DFT results

1. 6-atom Cu cluster on bare hexagonal La2O3(0001), minimum-energy configuration found, non-reacted with the surface: r2SCAN+rVV10 (remark: this method missed its lab check) Eb/n relative to isolated adatoms (positive = attractive) 1.42 eV, single-atom removal energy, referenced to an isolated adatom on the surface 2.04 eV, energy per metal atom referenced to the bulk phase of the metal 1.32 eV, E_bind per atom, free-atom reference (positive = stable) 2.82 eV, E_frag (4 + 2 atoms, fragments adsorbed) 2.01 eV, E_frag (3 + 3 atoms, fragments adsorbed) 2.54 eV
2. Mg_2/Gr, minimum-energy configuration found, non-reacted with the surface: r2SCAN+rVV10 (remark: this method missed its lab check) Eb/n relative to isolated adatoms (positive = attractive) 0.05 eV, single-atom removal energy, referenced to an isolated adatom on the surface 0.09 eV, energy per metal atom referenced to the bulk phase of the metal 1.63 eV, E_bind per atom, free-atom reference (positive = stable) 0.19 eV
3. Cu_4/TiN(100) (clean surface), minimum-energy configuration found, non-reacted with the surface: r2SCAN+rVV10 (remark: this method missed its lab check) Eb/n relative to isolated adatoms (positive = attractive) 0.88 eV, single-atom removal energy, referenced to an isolated adatom on the surface 1.39 eV, energy per metal atom referenced to the bulk phase of the metal 1.30 eV, E_bind per atom, free-atom reference (positive = stable) 2.83 eV, E_frag (2 + 2 atoms, fragments adsorbed) 1.26 eV
4. Bi5 cluster adsorbed on the clean (-111) surface of monoclinic HfO2, minimum-energy configuration found, non-reacted with the surface: PBEsol (remark: the same calculation in r2SCAN+rVV10 missed its lab check) Eb/n relative to isolated adatoms (positive = attractive) 1.43 eV, single-atom removal energy, referenced to an isolated adatom on the surface 0.97 eV, E_bind per atom, free-atom reference (positive = stable) 2.48 eV, E_frag (3 + 2 atoms, fragments adsorbed) 1.25 eV